PdPt₁₄W (P4/mmm) by GGA-PBEsol => electronic density of states near the Fermi level (within about 0.4 eV) 1.198 states/eV per atom
SnZnCu₂Se₃Te (Cm), Au substitutional on Zn (Au_Zn), 1/4 substitution by HSE => electronic density of states near the Fermi level (within about 0.4 eV) 0.197 states/eV per atom
GaPt₃La₂Si₄ (P4̄m2), neutral Si-site vacancy (V_Si) (site 1 of 3), 30-atom simulation cell by HSE => electronic density of states near the Fermi level (within about 0.4 eV) 0.308 states/eV per atom
Au₂Ba₃Ge₄ (C2/m), neutral Ge-site vacancy (V_Ge) (next to 2 Au and 1 Ge), 27-atom simulation cell by r²SCAN => electronic density of states near the Fermi level (within about 0.4 eV) 0.488 states/eV per atom
Cr3Mn3Te8 (R-3m), P substituting for Te (next to 3 Cr and 1 Mn), 1 in 16 by GGA-PBEsol => electronic density of states near the Fermi level (within about 0.4 eV) 0.662 states/eV per atom, spin polarization near the Fermi level -20.44 %, cell spin magnetic moment 43.84 μ_B, largest single-site spin moment (m_max) 4.031 μ_B
Sn₃Nb₂Zr₃ (P6₃/mcm), neutral Sn self-interstitial (Snᵢ), 32-atom simulation cell by HSE => electronic density of states near the Fermi level (within about 0.4 eV) 0.428 states/eV per atom
Ag₃Cu₃O₂ (P1) by vdW-DF-cx => electronic density of states near the Fermi level (within about 0.4 eV) 0.289 states/eV per atom
ErCu2In (Fm-3m), Ge substituting for In, 1 in 8 by GGA-PBEsol => electronic density of states near the Fermi level (within about 0.4 eV) 1.505 states/eV per atom, spin polarization near the Fermi level -74.36 %, cell spin magnetic moment 21.09 μ_B, largest single-site spin moment (m_max) 2.603 μ_B
In₂Ca₅ (C2/c) by DFT-LDA => electronic density of states near the Fermi level (within about 0.4 eV) 0.718 states/eV per atom
Ag₅Au₅Ba₂ (Pmmm) by r²SCAN => electronic density of states near the Fermi level (within about 0.4 eV) 0.383 states/eV per atom
Co₂LaSiP (I4mm), B substitutional on P (B_P), 1/5 substitution by HSE (remark: doubtful: it relaxed to a cell whose proportions differ from the given one's by over 8%) => electronic density of states near the Fermi level (within about 0.4 eV) 0.313 states/eV per atom, spin polarization near the Fermi level 1.30 %, cell spin magnetic moment 13.05 μ_B, largest single-site spin moment (m_max) 1.677 μ_B
NiPdIr4Si4 (C2/m) by GGA-PBEsol => electronic density of states near the Fermi level (within about 0.4 eV) 0.439 states/eV per atom, polycrystalline shear modulus in the Voigt-Reuss-Hill approximation 53.65 GPa, E_Hill 149.3 GPa, maximum zone-centre phonon frequency ω_max of the modelled cell 431.0 cm^-1, ΔE_mix vs. P3̄m1 NiIr₂Si₂ and P3̄m1 PdIr₂Si₂ 6.141 meV per atom, isotropic Poisson ratio (VRH) 0.392
Pd₂NiFe₂Mn₂ (I4mm) by r²SCAN => electronic density of states near the Fermi level (within about 0.4 eV) 0.789 states/eV per atom, spin polarization near the Fermi level -14.35 %, maximum zone-centre phonon frequency ω_max of the modelled cell 288.1 cm^-1, largest single-site spin moment (m_max) 3.692 μ_B
Nb2TiSiC4 (P3m1), V substituting for Nb (site 2 of 2), 1 in 8 by r2SCAN-L => electronic density of states near the Fermi level (within about 0.4 eV) 0.413 states/eV per atom
Co₅RuWNb (Pmm2), neutral W-on-Ru antisite (W_Ru), 32-atom simulation cell by rev-vdW-DF2 => electronic density of states near the Fermi level (within about 0.4 eV) 0.938 states/eV per atom
Hf4C2SbAs (P-6m2) by r²SCAN => electronic density of states near the Fermi level (within about 0.4 eV) 0.412 states/eV per atom